{"formula": "a-InGaZnO4 (cooling rate 270 K/ps)", "case": "Zn atom (bonded to 4 O; 3.76 Å from the defect) at an O vacancy (charge 0; the missing O was bonded to 1 In and 2 Ga; nearest metals Ga at 1.4 Å, Ga at 1.5 Å, In at 2.3 Å, In at 3.3 Å and In at 3.7 Å)", "xc": "DFT (r2SCAN)", "remark": "such values missed their lab check; a learned potential made the glass; includes a lasting rearrangement of the glass", "C_Q(⁶⁷Zn) [MHz]": 23.9, "EFG tensor asymmetry": 0.21}